DFT results

Formula  Symmetry  Case  Method  Remark  log₁₀ c$_{eq}$ (dissolved Cl atoms per host atom, T = 100 °C)  log₁₀ c$_{eq}$ (dissolved Cl atoms per host atom, T = 400 °C)  log₁₀ c$_{eq}$ (dissolved Cl atoms per host atom, T = 800 °C)
hexagonal tantalum disilicide  #180  chlorine interstitial, p(HCl) = p(H$_2$) = 1 bar, assuming no compound formation  r2SCAN+rVV10 on rescaled r2SCAN geometries  not checked against measurements  -106.6  -61.3  -40.2
tetragonal dititanium nitride  #136  chlorine interstitial, Cl on the N site with the host atom pushed off it, p(HCl) = p(H$_2$) = 1 bar, assuming no compound formation  r2SCAN+rVV10 on rescaled r2SCAN geometries  not checked against measurements; the lowest interstitial has a host atom off its site, which may take a high barrier to reach; in the undisturbed crystal it would dissolve less, bind to vacancies more strongly and perhaps move faster  -36.9  -22.7  -16.0
Ti5Si3  P63/mcm  interstitial Cl, under 1 bar of Cl2, if no compound forms  r2SCAN+rVV10 on rescaled r2SCAN geometries  not checked against measurements; beyond the dilute limit, so only a formal value  20.5  8.9  3.5